DFT results

Within ωB97M-V//ωB97X-D3(BJ), gaseous ZrClBr (name: bromochlorozirconium) (remark: not checked against measurements; a ground state's spin is unsure) is found to have an EA (adiabatic) of 1.60 eV and a VDE of the anion of 1.64 eV.
Within PBE0-D3(BJ)//ωB97X-D3(BJ), gaseous SiMeF2 (name: difluoro(methyl)silicon) (remark: this method's mean absolute error is over its lab check's limit) is found to have an EA (adiabatic) of 1.47 eV.